First-principles data

chlorine incorporated in place of oxygen in an amorphous Ga-Zn-O network (Ga-to-Zn ratio of 1 to 1), O position with first-shell Ga at 1.84, 1.86 Å and Zn at 1.94 Å in the undefected host, E_F at the CB minimum, (1/2)Cl2 and (1/2)O2 as energy references; r²SCAN (remark: a learned potential made the glass; not checked against measurements; one site in one model; includes a lasting rearrangement of the glass); E_f (q = -1): 3.03 eV
gas-phase reaction GeH3(SMe) → GeH3 + SMe; a collision-limit estimate on PBE0-D3(BJ) (remark: not checked against measurements); maximum possible log10 k∞ at 200 °C, k∞ in s⁻¹: -15.5; maximum possible log10 k∞ at 300 °C, k∞ in s⁻¹: -9.7; maximum possible log10 k∞ at 400 °C, k∞ in s⁻¹: -5.7
Ir (iridium), r2SCAN-optimized geometry; r2SCAN + Boltzmann transport with a constant mean free path (remark: not checked against measurements); orbital MR (B ⊥ I, Bλ = 100 T nm, three-axis average): 0.43 %; orbital MR (B ⊥ I, Bλ = 1000 T nm, three-axis average): 15 %; three-axis-averaged longitudinal orbital magnetoresistance at Bλ = 100 T·nm: 0.15 %; three-axis-averaged longitudinal orbital magnetoresistance at Bλ = 1000 T·nm: 5.9 %
InGaZnO4 in the amorphous phase, In atom (neighbours O at 2.06, 2.08, 2.19 and 2.27 Å; H at 1.85 Å; nearest metal In at 3.13 Å; 1.85 Å from the defect) at an O vacancy holding two H (charge +2; as one H on metal and a hydroxyl; the missing O was bonded to 2 In and 1 Zn; nearest metals In at 2.0 Å, In at 2.3 Å, Zn at 2.7 Å, Ga at 3.4 Å and Ga at 3.6 Å); LAK on r2SCAN geometries (remark: such values missed their lab check, which had only other elements; a learned potential made the glass; the structure isn't a minimum in HSE06); ¹¹⁵In NQCC (C_Q): -163 MHz; EFG asymmetry parameter η: 0.47
c-indium sesquioxide, Co atom occupying an In lattice site (CoIn), minimum-energy configuration at every charge state; HSE06 (remark: the supercell may bias an open shell's anisotropy; not checked against measurements); minimum eigenvalue of the elastic dipole tensor P(q = +1), electron chemical potential at the VBM (positive for a defect that expands the host): -14.1 eV; middle eigenvalue of the elastic dipole tensor, charge state +1, E_F at the valence band maximum (positive for lattice expansion): -14.1 eV; largest principal value of the elastic dipole tensor in charge state +1 with the Fermi level at the VBM (positive for lattice expansion): -10.2 eV
Mo(N(CH3)2)4 adsorbed on Mo/N-terminated β-Mo2N(001); rev-vdW-DF2; adsorption zero-point energy difference, adsorbed minus free state: 0.1 eV; q_ads (Bader): -0.69 e; change in work function due to adsorption of one adsorbate per 1.62 nm²: -0.78 eV; ω_max of the adsorbate (harmonic): 3122 cm⁻¹
amorphous In-Ga-Zn-O (In:Ga:Zn = 4:2:3), O atom (neighbours Zn at 1.93 Å (which has 4 O), Zn at 2.06 Å (4 O), Zn at 2.07 Å (4 O), In at 2.18 Å (5 O); 2.58 Å from the defect) at an O vacancy (charge +2; the missing O was bonded to 2 In and 2 Zn; nearest metals In at 2.2 Å, Zn at 2.3 Å, Zn at 2.4 Å, In at 2.5 Å and In at 3.4 Å); r²SCAN (remark: not checked against measurements; a learned potential made the glass; without the cell's charged background, about 0.2 eV higher per unit of positive charge; with the core hole its sign may differ); initial-state ΔBE(O 1s) vs. the O mean in the defect-free film: 0.29 eV; initial-state chemical shift of the O 1s XPS binding energy from the same atom's defect-free value: 0.83 eV
amorphous HfO2 with 6.7 OH per nm², reaction C4H10O3P* + H2O → BuPO3H2 + OH* at a full inhibitor layer of butylphosphonic acid (bound by BuPO3H2 + OH* → PC4H10O3* + H2O; 3.3 per nm²), 1.19 nm² cell, gas at 10 Pa; transition-state theory on r2SCAN+rVV10 (remark: this method missed its lab check on layers' densities and losses; one patch of a glass that a learned potential made; the saddle may be that of another motion); log10 of the back-reaction rate constant in s⁻¹ at 250 °C: 11.6; log10 of the reaction probability per surface collision at 250 °C: -16.0
gaseous TiHCl, name: chlorohydridotitanium; B2GP-PLYP-D3(BJ)//ωB97X-D3(BJ) (remark: the singlet is spin-contaminated, so the true gap is probably about twice this); singlet energy relative to the triplet (without ZPE): 0.43 eV
a-Al2O3 (7.2 F/nm²), surface F atom (bonded to 2 Al; 0.2 Å above the adsorbate-free surface's top heavy atom) beside reacted BCl3 (split into BCl2 (on O) and Cl (on Al)), 0.90 nm⁻² coverage; PBEsol ΔSCF on r2SCAN+rVV10 geometries (remark: its lab check passed, but had no case like this; one small patch, and a learned potential made the glass; the surface is metastable, as it has a lower form; other products may be lower); F 1s core-level binding energy (CLBE, from the surface's pre-adsorption vacuum level, aligned to one measured peak): 692.94 eV
N_O defect in a-In-Ga-Zn-O with a cation ratio of In:Ga:Zn = 10:1:1; DD-PBE0 (remark: a learned potential made the glass; not checked against measurements, and a related check on crystals missed; a single hole may be bound too weakly); site-to-site standard deviation of the +1/0 thermodynamic transition level: 0.31 eV; site-to-site standard deviation of the 0/-1 thermodynamic transition level: 0.46 eV; σ[ε(+1/0) − E_V] over sites: 0.28 eV; σ[ε(0/-1) − E_V] over sites: 0.49 eV
alpha-quartz SiO2 in P3221, C on O's site next to Sn on Si's site, charge -1, spin 1/2, about C1 symmetry, nucleus: O with 2 Si at 1.60 to 1.61 Å, 3.22 Å from the atom with the most spin; PBEsol on HSE06 geometries; a_iso(¹⁷O): -4.56 MHz; anisotropic part b of the ¹⁷O hyperfine interaction (A∥ = a_iso + 2b): -1.08 MHz; ¹⁷O nuclear quadrupole coupling e²Qq/h: -5.15 MHz; atomic spin population (Voronoi partitioning): 0.011 electrons
disordered RuO2 adlayer on Ru(0001) with surface OH coverage of 3.8 per nm² (model of native RuOx on Ru), reaction HfCl4 → HfCl3* + Cl*, surface cell area 1.57 nm²; rev-vdW-DF2//r2SCAN+rVV10 (remark: not checked against measurements; a structure isn't fully relaxed; its electronic state is in doubt; one patch of a glass that a learned potential made); ΔE, separated reactants → adsorbed products: -2.10 eV
RbAgF3 in I4/mcm, no. 140, r2SCAN-optimized geometry; r2SCAN + Boltzmann transport with a constant mean free path (remark: not checked against measurements); orbital MR (B ⊥ I, Bλ = 100 T nm, three-axis average): 1.3 %; orbital MR (B ⊥ I, Bλ = 1000 T nm, three-axis average): 40 %; three-axis-averaged longitudinal orbital magnetoresistance at Bλ = 100 T·nm: 0.64 %; three-axis-averaged longitudinal orbital magnetoresistance at Bλ = 1000 T·nm: 13 %
Al(111) with 0.9 Br per nm² on its terrace, etch step *AlBr + *Br → AlBr2(g) (the Al is an adatom, and takes Br from the terrace), 1.10 nm² cell; RPBE//r2SCAN+rVV10 (remark: not checked against measurements); E_rxn to the adsorbed product state: -0.24 eV
zinc-blende GeSi in F-43m, O on Ge's site, ordered model, neutral, O relaxed off the site, like an interstitial beside a vacancy; r²SCAN; O displacement from the ideal lattice site: 1.17 Å
InP in F-43m, in tension along [100], other stresses relaxed; r²SCAN; relative change in volume ΔV/V_0 under 1% tensile strain: 0.3 %; relative change in volume ΔV/V_0 under 2.5% tensile strain: 0.7 %; relative change in volume ΔV/V_0 under 5% tensile strain: 1.5 %; relative change in volume ΔV/V_0 under 7.5% tensile strain: 2.4 %; relative change in volume ΔV/V_0 under 10% tensile strain: 3.3 %; relative change in volume ΔV/V_0 under 12.5% tensile strain: 4.4 %
amorphous In-Ga-Zn-O (In:Ga:Zn = 2:3:1), O atom (bonded to 1 In, 1 Ga and 1 Zn; 3.43 Å from the defect) at interstitial H (charge -1; as a hydroxyl; nearest metals Ga at 2.5 Å, Ga at 2.6 Å, Ga at 2.6 Å, In at 2.9 Å and In at 2.9 Å); r²SCAN (remark: such values missed their lab check; a learned potential made the glass; it may ionize in a larger cell; metals trap two of the electrons, and in HSE06 such forms are almost never as stable as charge +1); nuclear quadrupole coupling constant C_Q of ¹⁷O: 4.95 MHz; EFG asymmetry parameter η: 0.52
reaction RuH2Cl2(g) + e⁻ → RuH2Cl(g) + Cl⁻(g); PBE0-D3(BJ)//ωB97X-D3(BJ) (remark: not checked against measurements; a species has a lower, rearranged form); thermodynamic energy threshold E_thr at 0 K: 0.31 eV
a bilayer of α-In2Se3-type Ga2Se3 (fourfold side up) on α-In2Se3-type Ga2Se3 (fourfold side down) in AbBcA BaCcB stacking, sites lettered from the bottom, anions in capitals; HSE06 on r2SCAN+rVV10 geometries (remark: not checked against measurements); vacuum-aligned VBM (top-side vacuum, at fractional distance 0.32 from Γ to M): -5.250 eV; VBM weight on layer 1 from the bottom: 66 %; VBM weight on layer 2 from the bottom: 34 %; zone-center conduction-band minimum (CBM) measured from the upper-surface vacuum level: -3.545 eV; contribution of layer 1 from the bottom to the conduction band minimum: 46 %; contribution of layer 2 from the bottom to the conduction band minimum: 54 %
splitting of Si(CH3)2(CHCH2)* into co-products Si(CH3)(CHCH2)* and CH3* on the (111) face of copper; rev-vdW-DF2 (remark: this method missed its lab check); activation energy (E_a) relative to the adsorbed reactant state: 1.40 eV
[1-100]-tilt (11-25) symmetric grain boundary in hexagonal close-packed titanium; PBEsol (remark: the same calculation in r2SCAN missed its lab check; a lower structure may exist; may depend on the cell's size; the boundary is a wide layer); grain-boundary energy, γ_GB: 0.635 J/m2
Mg-doped polar orthorhombic ZrO2 (Pca2₁) with Mg on 3.12% of cation sites and charge-compensating vacancies on 1.56% of O sites, coherent with the (001) plane of the polar phase at 0% biaxial strain, in its own most stable orientation, one SQS supercell (Zr31MgO63); PBEsol (remark: not checked against measurements); theoretical band-gap energy (counting any defect levels): 3.59 eV
wurtzite AlN in P63mc, Y on Al's site next to a vacancy of Al, in its lowest form at each charge; HSE06 (remark: not checked against measurements); defect relaxation volume in charge state -1 at E_F = E_VBM: 14.6 Å³; trace of the relaxation volume tensor for q = -1, E_F at the CBM: 7.6 Å³; biaxial strain coefficient of the formation energy ((001) plane, tensile strain positive) in charge state -1, Fermi energy at the valence-band maximum: -574 meV/%; rate of change of the formation energy with uniaxial-stress tensile strain along [100], q = -1, Fermi energy at the valence band edge, lowest value over orientations: -213 meV/%; max ∂E_form/∂ε for [100] uniaxial stress, tension positive, maximum taken over orientations, charge state q = -1, ε_F = VBM: -185 meV/%